Simulation summary

According to TASK on r²SCAN geometries, orthorhombic Pmc2₁ MgZnO2 with H at 1.3×10²¹ cm⁻³ on 3.12% of O sites (ordered alloy, periodic array of neutral dopants, site beside 2 Mg and 2 Zn, at the undoped r2SCAN lattice, site symmetry m, no spin-orbit coupling) (remark: the same calculation in HSE06 missed its lab check; another form is close in energy, and other methods may prefer it) has an a-axis optical mass m*_opt (undoped host, rigid bands, same electron concentration) of 0.502 mₑ, a Drude optical mass parallel to b for the undoped host bands rigidly filled with the same number of conduction electrons of 0.531 mₑ and a c-axis optical effective mass of the undoped host at the same electron density in the rigid-band approximation of 0.513 mₑ.